Computed values

HSE06 ΔSCF on r2SCAN+rVV10 geometries predicts that a surface Zn atom (bonded to F and 2 O, and to Cl of the adsorbate; 1.0 Å below the adsorbate-free surface's top heavy atom) beside reacted BCl3 (split into BCl2 (on O) and Cl (on Zn)) on fluorinated wurtzite ZnO(10-10) (F coverage 11.9 nm⁻²) (coverage = 0.75/nm2) (remark: its lab check passed, but had no case like this; the surface is metastable, as it has a lower form; other products may be lower) has a Zn 2p3/2 relative binding energy (substrate line set to zero) of 0.87 eV.